Computed values

| compound | symmetry | case | method | result |
|---|---|---|---|---|
| LuScIn4S8 | C2/m | -3% biaxial strain in the (010) plane, other dimensions held | HISS | calculated band-gap energy 0.00 eV |
| MnP-type nickel monosilicide | - | - | PBEsol | average DOS within approximately ±0.2 eV of the Fermi level 0.257 states/eV per atom |